Relaxed structures from a DFT study of these cases:
- H2 adsorbed on amorphous Al2O3 with 7.2 OH per nm², carrying the product of O-H* + MoCp2H2 → O-MoH2(C5H5)* + CpH
- the reaction MoH2(C5H5)* + H2 → MoH3(C5H5)* + H* (with that H on an atom that held the fragment) on amorphous Al2O3 with 7.2 OH per nm², carrying the product of O-H* + MoCp2H2 → O-MoH2(C5H5)* + CpH
- the reaction MoH2(C5H5)* + H2 → MoH3* + CpH on amorphous Al2O3 with 7.2 OH per nm², carrying the product of O-H* + MoCp2H2 → O-MoH2(C5H5)* + CpH

They can include metastable forms and reference structures, such as a clean host or a free molecule. Learned potentials proposed many of the starting structures, and made any amorphous part.

A slab (Al36C5H20MoO61), relaxed in r2SCAN+rVV10 with the first 52 atoms held:
123
Lattice="10.3634 0 0 -0.0736 10.699 0 0 0 30" pbc="T T F"
H 0.559 4.656 6
H 9.607 0.713 6.198
H 5.632 10.403 6.731
O 0.467 5.129 6.828
O 9.748 10.666 6.761
H 9.216 6.821 7.071
O 5.081 10.394 7.52
H 5.85 3.325 7.611
H 1.074 0.032 7.696
O 8.667 6.339 7.703
O 9.895 2.857 7.856
O 7.309 9.059 7.923
O 7.394 1.112 8.008
O 5.21 2.731 8.013
O 2.407 3.369 8.13
Al 9.449 4.684 8.081
Al 1.776 5.05 8.104
O 2.843 6.349 8.106
Al 8.641 10.293 8.097
O 1.708 0.529 8.281
Al 1.059 2.227 8.485
Al 5.694 1.061 8.626
O 7.882 4.029 8.639
O 9.609 8.793 8.656
Al 8.473 2.212 8.85
Al 5.698 9.097 8.78
Al 8.071 7.672 8.858
O 3.776 9.044 9.201
Al 3.864 3.176 9.336
O 0.419 4.942 9.326
O 9.387 0.712 9.424
Al 3.141 7.388 9.432
O 4.031 1.361 9.509
O 6.329 7.542 9.528
Al 2.936 10.63 9.5
O 5.972 10.427 9.972
Al 6.879 4.149 10.114
O 0.801 2.328 10.245
O 5.134 4.168 10.174
Al 10.305 8.272 10.16
O 1.593 7.613 10.329
O 9.011 7.104 10.36
O 7.605 2.534 10.503
O 2.728 4.054 10.619
Al 0.226 0.58 10.739
O 4.096 6.629 10.674
Al 0.954 4.024 10.782
O 1.936 10.629 10.955
O 7.274 5.504 11.122
Al 5.875 6.843 11.183
O 9.971 9.604 11.252
Al 4.009 4.947 11.604
Al 5.894 10.119 11.64
Al 8.894 5.938 11.7
O 10.053 4.545 11.954
Al 8.014 1.816 12.089
Al 1.982 7.258 12.075
O 9.743 1.33 12.217
O 6.37 8.446 12.19
O 4.392 10.53 12.488
O 6.896 0.545 12.581
O 2.475 5.646 12.574
O 5.232 5.971 12.621
O 0.256 7.41 12.647
Al 2.555 10.399 12.698
O 4.507 3.567 12.772
Al 10.1 9.117 12.894
O 2.727 8.527 13.046
O 7.621 3.119 13.182
O 2.3 1.434 13.324
O 8.606 5.928 13.509
O 0.876 10.226 13.536
Al 0.394 1.204 13.723
Al 3.481 2.595 13.837
Al 6.002 3.332 13.785
Al 9.668 4.363 13.808
Al 7.059 8.507 13.87
O 8.809 8.616 13.947
Al 5.328 0.23 14.037
Al 2.262 5.361 14.32
Al 5.119 6.146 14.324
O 0.295 2.917 14.353
O 5.056 1.905 14.499
O 0.542 5.517 14.536
Al 9.945 7.038 14.456
H 1.232 3.252 14.674
O 2.623 3.749 14.809
O 6.48 7.148 14.803
O 6.591 9.983 14.794
O 9.393 0.924 14.944
O 6.033 4.717 14.918
O 3.483 6.595 14.874
Al 2.817 8.337 14.906
O 3.798 10.006 14.87
Al 7.63 5.633 15.089
O 0.964 8.057 15.148
O 8.641 4.143 15.334
Al 8.022 10.654 15.657
H 3.611 10.369 15.764
Al 9.14 2.519 15.862
O 8.84 6.745 15.938
H 0.746 8.552 15.959
O 7.575 1.568 16.34
H 8.553 7.593 16.338
O 2.927 8.51 16.739
O 8.49 9.431 16.795
H 6.923 1.79 17.004
H 2.955 0.322 17.139
H 0.882 10.005 17.069
O 10.062 2.568 17.315
H 9.328 9.583 17.25
H 0.136 3.392 17.53
Mo 2.286 9.657 17.961
H 10.311 0.751 18.829
H 2.286 1.928 18.884
C 0.838 0.306 19.247
C 2.085 0.943 19.276
C 3.052 0.042 19.807
C 0.914 9.684 19.758
H 0.123 8.963 19.893
H 4.095 0.257 19.979
C 2.291 9.52 20.14
H 2.722 8.655 20.623

A slab (Al36C5H22MoO61), relaxed in r2SCAN+rVV10 with the first 52 atoms held:
125
Lattice="10.3634 0 0 -0.0736 10.699 0 0 0 30" pbc="T T F"
H 0.559 4.656 6
H 9.607 0.713 6.198
H 5.632 10.403 6.731
O 0.467 5.129 6.828
O 9.748 10.666 6.761
H 9.216 6.821 7.071
O 5.081 10.394 7.52
H 5.85 3.325 7.611
H 1.074 0.032 7.696
O 8.667 6.339 7.703
O 9.895 2.857 7.856
O 7.309 9.059 7.923
O 7.394 1.112 8.008
O 5.21 2.731 8.013
O 2.407 3.369 8.13
Al 9.449 4.684 8.081
Al 1.776 5.05 8.104
O 2.843 6.349 8.106
Al 8.641 10.293 8.097
O 1.708 0.529 8.281
Al 1.059 2.227 8.485
Al 5.694 1.061 8.626
O 7.882 4.029 8.639
O 9.609 8.793 8.656
Al 8.473 2.212 8.85
Al 5.698 9.097 8.78
Al 8.071 7.672 8.858
O 3.776 9.044 9.201
Al 3.864 3.176 9.336
O 0.419 4.942 9.326
O 9.387 0.712 9.424
Al 3.141 7.388 9.432
O 4.031 1.361 9.509
O 6.329 7.542 9.528
Al 2.936 10.63 9.5
O 5.972 10.427 9.972
Al 6.879 4.149 10.114
O 0.801 2.328 10.245
O 5.134 4.168 10.174
Al 10.305 8.272 10.16
O 1.593 7.613 10.329
O 9.011 7.104 10.36
O 7.605 2.534 10.503
O 2.728 4.054 10.619
Al 0.226 0.58 10.739
O 4.096 6.629 10.674
Al 0.954 4.024 10.782
O 1.936 10.629 10.955
O 7.274 5.504 11.122
Al 5.875 6.843 11.183
O 9.971 9.604 11.252
Al 4.009 4.947 11.604
Al 5.883 10.123 11.645
Al 8.892 5.933 11.701
O 10.05 4.542 11.95
Al 8.014 1.818 12.091
Al 1.988 7.267 12.08
O 9.742 1.326 12.213
O 6.366 8.451 12.196
O 4.386 10.529 12.518
O 6.883 0.557 12.58
O 2.471 5.647 12.561
O 5.236 5.968 12.617
O 0.266 7.419 12.654
Al 2.546 10.4 12.686
O 4.515 3.566 12.774
Al 10.093 9.122 12.894
O 2.73 8.538 13.059
O 7.637 3.124 13.187
O 2.309 1.423 13.334
O 8.609 5.919 13.509
O 0.875 10.223 13.531
Al 0.391 1.2 13.72
Al 3.492 2.589 13.839
Al 6.013 3.33 13.79
Al 9.659 4.349 13.806
Al 7.064 8.508 13.878
O 8.813 8.606 13.946
Al 5.35 0.231 14.054
O 0.3 2.912 14.337
Al 2.263 5.352 14.304
Al 5.131 6.139 14.321
Al 9.963 7.038 14.447
O 5.067 1.907 14.504
O 0.541 5.501 14.528
H 1.233 3.247 14.664
O 2.629 3.743 14.807
O 6.487 7.145 14.807
O 6.625 9.993 14.798
O 9.395 0.922 14.935
O 6.047 4.715 14.921
O 3.491 6.566 14.856
Al 2.829 8.33 14.921
O 3.889 9.953 14.939
Al 7.644 5.63 15.098
O 0.988 8.038 15.169
O 8.656 4.135 15.355
Al 8.049 10.648 15.682
Al 9.171 2.509 15.885
O 8.859 6.743 15.934
H 3.895 10.074 15.901
H 0.863 8.104 16.153
H 8.582 7.597 16.335
O 7.606 1.558 16.386
O 3.046 8.429 16.728
O 8.473 9.392 16.797
H 0.41 5.442 17.067
H 7.093 1.727 17.176
O 10.143 2.456 17.289
H 9.218 9.523 17.389
H 2.954 4.655 17.641
H 0.238 3.209 17.66
H 4.735 6.664 17.842
H 0.811 8.229 17.762
C 0.967 5.658 17.968
Mo 2.287 7.441 18.06
C 2.317 5.259 18.272
H 4.756 7.11 18.448
C 0.454 6.336 19.121
H 9.84 6.785 19.193
H 2.376 8.45 19.398
C 2.618 5.751 19.59
H 3.547 5.629 20.122
C 1.455 6.381 20.098
H 1.383 6.882 21.049

A slab (Al36C5H22MoO61), relaxed in r2SCAN+rVV10 with the first 52 atoms held:
125
Lattice="10.3634 0 0 -0.0736 10.699 0 0 0 30" pbc="T T F"
H 0.559 4.656 6
H 9.607 0.713 6.198
H 5.632 10.403 6.731
O 0.467 5.129 6.828
O 9.748 10.666 6.761
H 9.216 6.821 7.071
O 5.081 10.394 7.52
H 5.85 3.325 7.611
H 1.074 0.032 7.696
O 8.667 6.339 7.703
O 9.895 2.857 7.856
O 7.309 9.059 7.923
O 7.394 1.112 8.008
O 5.21 2.731 8.013
O 2.407 3.369 8.13
Al 9.449 4.684 8.081
Al 1.776 5.05 8.104
O 2.843 6.349 8.106
Al 8.641 10.293 8.097
O 1.708 0.529 8.281
Al 1.059 2.227 8.485
Al 5.694 1.061 8.626
O 7.882 4.029 8.639
O 9.609 8.793 8.656
Al 8.473 2.212 8.85
Al 5.698 9.097 8.78
Al 8.071 7.672 8.858
O 3.776 9.044 9.201
Al 3.864 3.176 9.336
O 0.419 4.942 9.326
O 9.387 0.712 9.424
Al 3.141 7.388 9.432
O 4.031 1.361 9.509
O 6.329 7.542 9.528
Al 2.936 10.63 9.5
O 5.972 10.427 9.972
Al 6.879 4.149 10.114
O 0.801 2.328 10.245
O 5.134 4.168 10.174
Al 10.305 8.272 10.16
O 1.593 7.613 10.329
O 9.011 7.104 10.36
O 7.605 2.534 10.503
O 2.728 4.054 10.619
Al 0.226 0.58 10.739
O 4.096 6.629 10.674
Al 0.954 4.024 10.782
O 1.936 10.629 10.955
O 7.274 5.504 11.122
Al 5.875 6.843 11.183
O 9.971 9.604 11.252
Al 4.009 4.947 11.604
Al 5.882 10.123 11.644
Al 8.892 5.932 11.701
O 10.052 4.543 11.951
Al 8.015 1.817 12.09
Al 1.99 7.267 12.08
O 9.742 1.326 12.214
O 6.368 8.452 12.194
O 4.386 10.529 12.519
O 6.881 0.558 12.579
O 2.472 5.646 12.562
O 5.235 5.968 12.617
O 0.269 7.42 12.656
Al 2.546 10.401 12.685
O 4.516 3.565 12.772
Al 10.095 9.122 12.894
O 2.731 8.538 13.06
O 7.639 3.123 13.187
O 2.31 1.424 13.335
O 8.61 5.92 13.51
O 0.876 10.225 13.531
Al 0.391 1.201 13.721
Al 3.493 2.589 13.839
Al 6.014 3.33 13.788
Al 9.66 4.352 13.809
Al 7.066 8.51 13.876
O 8.815 8.607 13.945
Al 5.354 0.232 14.051
O 0.301 2.914 14.337
Al 2.263 5.352 14.305
Al 5.133 6.139 14.322
Al 9.963 7.039 14.447
O 5.068 1.906 14.504
O 0.542 5.504 14.531
H 1.233 3.248 14.664
O 2.631 3.744 14.807
O 6.489 7.147 14.801
O 6.627 9.995 14.798
O 9.397 0.922 14.939
O 6.048 4.714 14.916
O 3.492 6.568 14.855
Al 2.837 8.325 14.92
O 3.892 9.948 14.943
Al 7.642 5.632 15.101
O 0.991 8.045 15.172
O 8.657 4.137 15.358
Al 8.051 10.649 15.686
Al 9.172 2.511 15.887
O 8.859 6.747 15.932
H 3.906 10.076 15.904
H 0.841 8.127 16.148
H 8.582 7.6 16.336
O 7.609 1.558 16.391
O 3.063 8.417 16.741
O 8.466 9.389 16.797
H 7.098 1.727 17.183
H 0.311 5.499 17.161
O 10.151 2.461 17.286
H 9.205 9.508 17.4
H 2.92 4.825 17.596
H 5.658 5.875 17.643
H 5.815 6.604 17.632
H 0.237 3.218 17.66
H 0.721 8.357 17.867
C 0.907 5.737 18.03
Mo 2.201 7.545 18.079
C 2.285 5.387 18.268
C 0.429 6.387 19.214
H 9.804 6.798 19.339
H 2.323 8.555 19.413
C 2.641 5.894 19.568
H 3.599 5.8 20.054
C 1.474 6.473 20.138
H 1.429 6.968 21.095

A slab (Al36C5H20MoO61), relaxed in r2SCAN+rVV10 with the first 52 atoms held:
123
Lattice="10.3634 0 0 -0.0736 10.699 0 0 0 30" pbc="T T F"
H 0.559 4.656 6
H 9.607 0.713 6.198
H 5.632 10.403 6.731
O 0.467 5.129 6.828
O 9.748 10.666 6.761
H 9.216 6.821 7.071
O 5.081 10.394 7.52
H 5.85 3.325 7.611
H 1.074 0.032 7.696
O 8.667 6.339 7.703
O 9.895 2.857 7.856
O 7.309 9.059 7.923
O 7.394 1.112 8.008
O 5.21 2.731 8.013
O 2.407 3.369 8.13
Al 9.449 4.684 8.081
Al 1.776 5.05 8.104
O 2.843 6.349 8.106
Al 8.641 10.293 8.097
O 1.708 0.529 8.281
Al 1.059 2.227 8.485
Al 5.694 1.061 8.626
O 7.882 4.029 8.639
O 9.609 8.793 8.656
Al 8.473 2.212 8.85
Al 5.698 9.097 8.78
Al 8.071 7.672 8.858
O 3.776 9.044 9.201
Al 3.864 3.176 9.336
O 0.419 4.942 9.326
O 9.387 0.712 9.424
Al 3.141 7.388 9.432
O 4.031 1.361 9.509
O 6.329 7.542 9.528
Al 2.936 10.63 9.5
O 5.972 10.427 9.972
Al 6.879 4.149 10.114
O 0.801 2.328 10.245
O 5.134 4.168 10.174
Al 10.305 8.272 10.16
O 1.593 7.613 10.329
O 9.011 7.104 10.36
O 7.605 2.534 10.503
O 2.728 4.054 10.619
Al 0.226 0.58 10.739
O 4.096 6.629 10.674
Al 0.954 4.024 10.782
O 1.936 10.629 10.955
O 7.274 5.504 11.122
Al 5.875 6.843 11.183
O 9.971 9.604 11.252
Al 4.009 4.947 11.604
Al 5.89 10.119 11.64
Al 8.894 5.937 11.701
O 10.055 4.546 11.955
Al 8.011 1.815 12.09
Al 1.983 7.259 12.076
O 9.742 1.331 12.215
O 6.369 8.447 12.192
O 4.39 10.53 12.493
O 6.892 0.543 12.583
O 2.476 5.647 12.573
O 5.233 5.971 12.621
O 0.258 7.41 12.646
Al 2.553 10.4 12.695
O 4.505 3.568 12.773
Al 10.101 9.117 12.894
O 2.729 8.53 13.047
O 7.616 3.117 13.181
O 2.301 1.434 13.324
O 8.609 5.929 13.509
O 0.875 10.228 13.534
Al 0.392 1.207 13.721
Al 3.482 2.593 13.838
Al 6.001 3.333 13.786
Al 9.677 4.367 13.81
Al 7.061 8.509 13.871
O 8.811 8.615 13.947
Al 5.334 0.23 14.04
Al 2.266 5.361 14.319
Al 5.122 6.147 14.324
O 0.299 2.919 14.353
O 5.057 1.905 14.5
O 0.546 5.521 14.538
Al 9.947 7.04 14.457
H 1.24 3.253 14.671
O 2.623 3.748 14.809
O 6.483 7.148 14.802
O 6.598 9.984 14.798
O 9.39 0.929 14.937
O 6.034 4.718 14.919
O 3.486 6.593 14.871
Al 2.821 8.336 14.908
O 3.815 9.997 14.885
Al 7.632 5.632 15.088
O 0.965 8.062 15.145
O 8.643 4.143 15.33
Al 8.028 10.655 15.66
H 3.658 10.335 15.791
Al 9.141 2.521 15.862
O 8.843 6.744 15.938
H 0.747 8.569 15.949
H 8.559 7.591 16.341
O 7.582 1.567 16.35
O 2.931 8.493 16.738
O 8.512 9.434 16.794
H 6.945 1.782 17.031
H 0.953 10.08 17.013
H 9.353 9.591 17.24
H 3.078 0.277 17.294
O 10.058 2.561 17.318
H 0.213 3.344 17.505
Mo 2.267 9.605 17.98
H 10.348 0.795 18.779
H 2.379 1.807 19.115
C 0.807 0.266 19.237
C 2.084 0.814 19.413
H 10.278 8.933 19.687
C 0.759 9.604 19.662
C 2.874 10.513 19.948
C 2.088 9.322 20.136
H 3.911 10.645 20.213
H 2.424 8.399 20.587

A slab (Al36C5H22MoO61), relaxed in r2SCAN+rVV10 with the first 52 atoms held:
125
Lattice="10.3634 0 0 -0.0736 10.699 0 0 0 30" pbc="T T F"
H 0.559 4.656 6
H 9.607 0.713 6.198
H 5.632 10.403 6.731
O 0.467 5.129 6.828
O 9.748 10.666 6.761
H 9.216 6.821 7.071
O 5.081 10.394 7.52
H 5.85 3.325 7.611
H 1.074 0.032 7.696
O 8.667 6.339 7.703
O 9.895 2.857 7.856
O 7.309 9.059 7.923
O 7.394 1.112 8.008
O 5.21 2.731 8.013
O 2.407 3.369 8.13
Al 9.449 4.684 8.081
Al 1.776 5.05 8.104
O 2.843 6.349 8.106
Al 8.641 10.293 8.097
O 1.708 0.529 8.281
Al 1.059 2.227 8.485
Al 5.694 1.061 8.626
O 7.882 4.029 8.639
O 9.609 8.793 8.656
Al 8.473 2.212 8.85
Al 5.698 9.097 8.78
Al 8.071 7.672 8.858
O 3.776 9.044 9.201
Al 3.864 3.176 9.336
O 0.419 4.942 9.326
O 9.387 0.712 9.424
Al 3.141 7.388 9.432
O 4.031 1.361 9.509
O 6.329 7.542 9.528
Al 2.936 10.63 9.5
O 5.972 10.427 9.972
Al 6.879 4.149 10.114
O 0.801 2.328 10.245
O 5.134 4.168 10.174
Al 10.305 8.272 10.16
O 1.593 7.613 10.329
O 9.011 7.104 10.36
O 7.605 2.534 10.503
O 2.728 4.054 10.619
Al 0.226 0.58 10.739
O 4.096 6.629 10.674
Al 0.954 4.024 10.782
O 1.936 10.629 10.955
O 7.274 5.504 11.122
Al 5.875 6.843 11.183
O 9.971 9.604 11.252
Al 4.009 4.947 11.604
Al 5.882 10.125 11.645
Al 8.894 5.934 11.7
O 10.05 4.54 11.95
Al 8.015 1.817 12.09
Al 1.987 7.265 12.079
O 9.743 1.327 12.215
O 6.364 8.452 12.195
O 4.386 10.53 12.519
O 6.884 0.557 12.58
O 2.47 5.646 12.562
O 5.235 5.968 12.619
O 0.261 7.411 12.646
Al 2.546 10.398 12.684
O 4.515 3.564 12.775
Al 10.096 9.117 12.894
O 2.729 8.538 13.055
O 7.639 3.123 13.189
O 2.309 1.423 13.336
O 8.606 5.917 13.509
O 0.875 10.223 13.528
Al 0.393 1.199 13.72
Al 3.491 2.589 13.84
Al 6.013 3.329 13.79
Al 9.655 4.347 13.805
Al 7.062 8.507 13.876
O 8.811 8.603 13.941
Al 5.346 0.228 14.057
O 0.296 2.911 14.34
Al 2.26 5.353 14.304
Al 5.126 6.14 14.323
Al 9.96 7.035 14.443
O 5.066 1.906 14.508
O 0.538 5.498 14.53
H 1.231 3.247 14.664
O 2.624 3.742 14.806
O 6.486 7.144 14.807
O 6.623 9.991 14.798
O 9.406 0.916 14.946
O 6.044 4.715 14.921
O 3.487 6.568 14.858
Al 2.817 8.329 14.922
O 3.888 9.949 14.94
Al 7.64 5.63 15.094
O 0.98 8.037 15.149
O 8.655 4.137 15.358
Al 8.049 10.646 15.679
Al 9.173 2.51 15.88
O 8.856 6.744 15.934
H 3.888 10.067 15.903
H 0.846 8.145 16.137
H 8.575 7.602 16.323
O 7.602 1.56 16.368
O 3.007 8.443 16.723
O 8.476 9.393 16.796
H 7.031 1.752 17.111
H 0.427 5.481 17.094
O 10.147 2.468 17.286
H 9.266 9.504 17.334
H 0.777 8.313 17.572
H 0.174 3.243 17.686
H 2.84 4.663 18.048
C 0.877 5.752 18.039
Mo 2.221 7.53 18.115
H 4.147 6.903 18.172
C 2.159 5.344 18.536
H 4.098 7.414 18.783
C 0.262 6.559 19.047
H 9.665 7.039 18.958
H 2.189 8.664 19.351
C 2.319 5.943 19.831
C 1.142 6.665 20.133
H 3.178 5.847 20.475
H 0.98 7.257 21.019

A slab (Al36C5H22MoO61), relaxed in r2SCAN+rVV10 with the first 52 atoms held:
125
Lattice="10.3634 0 0 -0.0736 10.699 0 0 0 30" pbc="T T F"
H 0.559 4.656 6
H 9.607 0.713 6.198
H 5.632 10.403 6.731
O 0.467 5.129 6.828
O 9.748 10.666 6.761
H 9.216 6.821 7.071
O 5.081 10.394 7.52
H 5.85 3.325 7.611
H 1.074 0.032 7.696
O 8.667 6.339 7.703
O 9.895 2.857 7.856
O 7.309 9.059 7.923
O 7.394 1.112 8.008
O 5.21 2.731 8.013
O 2.407 3.369 8.13
Al 9.449 4.684 8.081
Al 1.776 5.05 8.104
O 2.843 6.349 8.106
Al 8.641 10.293 8.097
O 1.708 0.529 8.281
Al 1.059 2.227 8.485
Al 5.694 1.061 8.626
O 7.882 4.029 8.639
O 9.609 8.793 8.656
Al 8.473 2.212 8.85
Al 5.698 9.097 8.78
Al 8.071 7.672 8.858
O 3.776 9.044 9.201
Al 3.864 3.176 9.336
O 0.419 4.942 9.326
O 9.387 0.712 9.424
Al 3.141 7.388 9.432
O 4.031 1.361 9.509
O 6.329 7.542 9.528
Al 2.936 10.63 9.5
O 5.972 10.427 9.972
Al 6.879 4.149 10.114
O 0.801 2.328 10.245
O 5.134 4.168 10.174
Al 10.305 8.272 10.16
O 1.593 7.613 10.329
O 9.011 7.104 10.36
O 7.605 2.534 10.503
O 2.728 4.054 10.619
Al 0.226 0.58 10.739
O 4.096 6.629 10.674
Al 0.954 4.024 10.782
O 1.936 10.629 10.955
O 7.274 5.504 11.122
Al 5.875 6.843 11.183
O 9.971 9.604 11.252
Al 4.009 4.947 11.604
Al 5.903 10.12 11.637
Al 8.892 5.934 11.699
O 10.054 4.547 11.954
Al 8.02 1.818 12.086
Al 1.98 7.262 12.08
O 9.749 1.331 12.214
O 6.378 8.442 12.186
O 4.397 10.537 12.467
O 6.908 0.547 12.57
O 2.475 5.649 12.577
O 5.233 5.971 12.624
O 0.253 7.421 12.665
Al 2.565 10.394 12.701
O 4.51 3.567 12.767
Al 10.092 9.129 12.9
O 2.723 8.527 13.05
O 7.631 3.123 13.18
O 2.305 1.436 13.323
O 8.607 5.927 13.511
O 0.881 10.224 13.537
Al 0.406 1.205 13.713
Al 3.486 2.598 13.838
Al 6.007 3.334 13.774
Al 9.669 4.357 13.809
Al 7.054 8.5 13.866
Al 5.315 0.226 14.03
O 8.807 8.641 13.976
O 0.299 2.914 14.345
Al 2.266 5.371 14.326
Al 5.119 6.147 14.329
O 5.067 1.908 14.495
O 0.541 5.508 14.537
Al 9.952 7.033 14.455
H 1.232 3.254 14.668
O 2.631 3.754 14.81
O 6.488 7.141 14.805
O 3.798 10.014 14.832
O 6.585 9.982 14.768
O 9.406 0.91 14.932
O 6.035 4.713 14.916
O 3.488 6.604 14.884
Al 2.825 8.365 14.925
Al 7.633 5.625 15.09
O 0.969 8.043 15.172
O 8.642 4.128 15.343
Al 8.037 10.62 15.618
H 3.651 10.372 15.76
Al 9.142 2.496 15.856
O 8.85 6.733 15.938
H 0.799 8.316 16.083
H 8.567 7.587 16.331
O 7.6 1.517 16.355
O 2.884 8.584 16.726
O 8.524 9.385 16.749
H 6.824 1.766 16.857
H 3.4 0.223 16.981
O 10.119 2.504 17.279
H 0.191 3.323 17.516
H 8.435 9.559 17.687
Mo 3.052 9.701 18.171
H 4.726 9.618 18.327
H 0.999 1.022 18.431
H 3.461 2.048 18.454
C 1.829 0.638 19.013
C 3.136 1.209 19.047
H 2.47 7.977 19.011
H 3.265 7.984 19.129
C 3.932 0.46 19.928
C 1.75 10.227 19.916
H 4.979 0.619 20.128
H 0.894 9.629 20.183
C 3.071 10.11 20.463
H 3.406 9.37 21.171

A slab (Al36C5H20MoO61), relaxed in r2SCAN+rVV10 with the first 52 atoms held:
123
Lattice="10.3634 0 0 -0.0736 10.699 0 0 0 30" pbc="T T F"
H 0.559 4.656 6
H 9.607 0.713 6.198
H 5.632 10.403 6.731
O 0.467 5.129 6.828
O 9.748 10.666 6.761
H 9.216 6.821 7.071
O 5.081 10.394 7.52
H 5.85 3.325 7.611
H 1.074 0.032 7.696
O 8.667 6.339 7.703
O 9.895 2.857 7.856
O 7.309 9.059 7.923
O 7.394 1.112 8.008
O 5.21 2.731 8.013
O 2.407 3.369 8.13
Al 9.449 4.684 8.081
Al 1.776 5.05 8.104
O 2.843 6.349 8.106
Al 8.641 10.293 8.097
O 1.708 0.529 8.281
Al 1.059 2.227 8.485
Al 5.694 1.061 8.626
O 7.882 4.029 8.639
O 9.609 8.793 8.656
Al 8.473 2.212 8.85
Al 5.698 9.097 8.78
Al 8.071 7.672 8.858
O 3.776 9.044 9.201
Al 3.864 3.176 9.336
O 0.419 4.942 9.326
O 9.387 0.712 9.424
Al 3.141 7.388 9.432
O 4.031 1.361 9.509
O 6.329 7.542 9.528
Al 2.936 10.63 9.5
O 5.972 10.427 9.972
Al 6.879 4.149 10.114
O 0.801 2.328 10.245
O 5.134 4.168 10.174
Al 10.305 8.272 10.16
O 1.593 7.613 10.329
O 9.011 7.104 10.36
O 7.605 2.534 10.503
O 2.728 4.054 10.619
Al 0.226 0.58 10.739
O 4.096 6.629 10.674
Al 0.954 4.024 10.782
O 1.936 10.629 10.955
O 7.274 5.504 11.122
Al 5.875 6.843 11.183
O 9.971 9.604 11.252
Al 4.009 4.947 11.604
Al 5.891 10.119 11.64
Al 8.894 5.938 11.701
O 10.055 4.546 11.955
Al 8.012 1.815 12.09
Al 1.983 7.259 12.076
O 9.742 1.331 12.216
O 6.369 8.447 12.191
O 4.391 10.53 12.493
O 6.894 0.542 12.582
O 2.476 5.647 12.573
O 5.233 5.97 12.621
O 0.258 7.411 12.646
Al 2.554 10.4 12.695
O 4.505 3.568 12.773
Al 10.101 9.117 12.894
O 2.729 8.53 13.047
O 7.616 3.116 13.181
O 2.301 1.434 13.324
O 8.609 5.929 13.509
O 0.875 10.228 13.534
Al 0.393 1.207 13.721
Al 3.482 2.594 13.838
Al 6.001 3.333 13.786
Al 9.677 4.368 13.81
Al 7.061 8.509 13.87
O 8.811 8.616 13.947
Al 5.332 0.23 14.04
Al 2.266 5.362 14.319
Al 5.121 6.147 14.324
O 0.299 2.919 14.352
O 5.057 1.905 14.5
O 0.546 5.522 14.538
Al 9.947 7.041 14.457
H 1.239 3.254 14.672
O 2.624 3.748 14.81
O 6.483 7.149 14.802
O 6.597 9.984 14.798
O 9.393 0.929 14.94
O 6.034 4.718 14.918
O 3.485 6.594 14.873
Al 2.82 8.336 14.909
O 3.812 9.998 14.883
Al 7.632 5.633 15.087
O 0.964 8.063 15.146
O 8.644 4.144 15.33
Al 8.028 10.655 15.659
H 3.65 10.342 15.787
Al 9.141 2.521 15.862
O 8.842 6.744 15.938
H 0.746 8.572 15.948
O 7.582 1.568 16.348
H 8.557 7.591 16.341
O 2.93 8.497 16.74
O 8.509 9.434 16.794
H 6.938 1.786 17.021
H 0.936 10.063 17.014
H 9.351 9.589 17.241
H 3.052 0.289 17.264
O 10.059 2.568 17.316
H 0.19 3.364 17.51
Mo 2.266 9.617 17.974
H 10.322 0.78 18.771
H 2.336 1.839 19.064
C 0.795 0.272 19.227
C 2.064 0.845 19.38
H -0.056 8.931 19.716
C 0.776 9.617 19.673
C 2.876 10.569 19.922
C 2.115 9.367 20.138
H 3.986 0.026 20.176
H 2.472 8.459 20.601
